First-principles data

Within PET-MAD-S 1.6 (machine-learned potential), trigonal Pd-In-Sn compound Pd2In2Sn (P-3m1, No. 164) is found to have a formation energy from the elements of -0.47 eV per atom.
rhombohedral potassium yttrium thallium iodide K2YTlI6 (R3, No. 146) was studied in PET-OMAD-S (machine-learned potential), where its formation energy from the elements equals -1.40 eV per atom.